crystal & symmetry & measured & method & remark & formation energy [eV/atom] \\
\hline
Sc2InP & R-3m & - & GGA-PBEsol & - & -1.0 \\
KNdSe2 & R-3m & - & r²SCAN & not the ground state; doubtful: the cell isn't fully relaxed & -2.1 \\
NbO-type molybdenum mononitride & - & MoN (phase not stated): formation enthalpy = -17 kcal/mol & WC & doubtful: it includes the strain energy of another functional's geometry & -0.5 \\
indium selenide bromide & P3m1 & - & RPA@r²SCAN & - & -0.8 \\
MnFe3Co & I4mm & - & r²SCAN & doubtful: the run may have ended in a false, metastable or unconverged electronic or spin state & 0.0 \\
strontium hafnium sulfide & I4/mcm & - & LDA & - & -1.9 \\
ScGa6As7 & R3m & - & PET-OMat-S+D3(BJ) (machine-learned potential) & - & -0.3 \\
InAl7As7Sb & Cm & - & mBEEF & doubtful: it includes the strain energy of another functional's geometry & -0.6 \\
NbPt2Al & Fm-3m & - & MS1 & - & -0.7 \\
Mn3Pd5 & P2/m & - & HSE & doubtful: it includes the strain energy of another functional's geometry & -0.6 \\
Hf2WS2Se4 & P3m1 & - & PET-MAD-S 1.6 (machine-learned potential) & doubtful: it includes the strain energy of another functional's geometry & -1.1 \\
Ir2Ge3 & C2/c & - & optB88-vdW & doubtful: it includes the strain energy of another functional's geometry & -0.2 \\
BaYBS4 & C2/m & - & r²SCAN & - & -1.8 \\
YAgAl & C2/m & - & PET-OMAD-S (machine-learned potential) & - & -0.4 \\
CAl4Br6O & R3m & - & LDA & doubtful: it includes the strain energy of another functional's geometry & -0.8 \\
AgCd2SbSe4 & Cm & - & HSE & - & -0.4 \\
Sc5Ag4Tl & P4/mmm & - & r²SCAN+SOC & - & -0.3 \\
GdNb2Al4 & I4/mmm & - & GGA-PBEsol & - & -0.4 \\
TiMnPtIn & F-43m & - & PET-OMat-S (machine-learned potential) & - & -0.3 \\
Fe3GaCd2 & P4/mmm & - & GGA-PBEsol & - & 0.2 \\
C16H4F6P2Te2 & P-1 & - & r²SCAN+D3(BJ) & - & -0.3 \\
CdSn2HgSe4 & P2/m & - & PET-OMat-S (machine-learned potential) & - & -0.4 \\
KH2PO3Te & Cm & - & MS2 & doubtful: it includes the strain energy of another functional's geometry & -1.3 \\
Sc2Ru3Co & R-3m & - & GGA-PBEsol & - & -0.3 \\